[r2SCAN+rVV10] In2PtTe5 in P63mc: volumetric mass density = 7.75 g/cm3, signed distance to the hull of all other phases (positive above) = 127 meV/atom, E_coh per atom = 3.29 eV atom⁻¹, D(E_F) = 0.29 per eV per atom